Calculated properties

With HSE06 + spin-orbit coupling, we obtain for the Sn-on-Si defect in atomic layer 4 (site 1, next to 4 Si atoms) of the Si/amorphous Ti0.50Si0.50 junction, sample 14 a segregation energy ΔE_seg vs. bulk of 0.01 eV and an electron Schottky barrier shift ΔφBn of 0.02 eV.
Calculations on one Si atom migrating along the O-Sn-O linkage (Sn in place of Si⁴⁺) around site 9 at the interface of SiO2 with (110)-oriented silicon (model B, Si-O-Si angles 130° and 122°) with HSE06 hybrid DFT yield a formation energy with respect to the atom in crystalline silicon of 2.67 eV and a hop reaction energy (EFS − EIS) of -2.32 eV.
With r²SCAN (VASP, unrelaxed, k points: 4), we obtain for Si-site Al at the junction of amorphous Ti0.50(Si,Ge)0.50 with Si0.5Ge0.5 (sample no. 14, layer 4, site no. 1, local environment: 2 Ge, 2 Si) a segregation energy ΔE_seg vs. bulk of -0.2 eV and an electron Schottky barrier shift ΔφBn of 0.655 eV.
Calculations on a Σ27(115) grain boundary in Cu with substitutional S at the tight site with r²SCAN (our DFT code, on a learned potential's structure, grain ang: 14, mesh ang: 48) yield a segregation energy per defect of -0.5 eV.
Calculations on oxygen on a monolayer of Ir on Ru on Ir(111) at +1% strain with HSE06 (VASP, free layers: 2, k points: 12, layers: 4) yield an oxygen adsorption energy (θ = 1/4 ML) of -1.54 eV and a ΔWF at 1/4 ML coverage of 0.25 eV.
Calculations on As for Ge in plane 2 (site 3, with 1 Ge and 3 Si as neighbours) at a contact of amorphous Ti0.33(Si,Ge)0.67 on Si0.5Ge0.5, sample 3 with r2SCAN meta-GGA yield a dopant-induced volume change of -1.82 Å³, a residual energy after dopant removal of 0.00055 eV and an absolute residual volume change after dopant removal of 0.20 Å³.
With CCSD(T) at the basis limit, we obtain for the insertion of BCl into the H3Si–SiH2Cl bond an insertion barrier ΔE‡ of 28.39 kJ/mol, an energy change of the reaction of -216.64 kJ/mol and a singlet–triplet gap of the inserting species of 247.59 kJ/mol.
With r2SCAN meta-GGA, we obtain for a Σ9(221) grain boundary in Ir with Si in hole 1 a segregation energy per defect of -0.86 eV, a specific grain-boundary energy of 0.65 J m-2, a grain boundary excess volume of 0.710 Å and a GB resistance-area product (RA) of 0.688 fΩ m².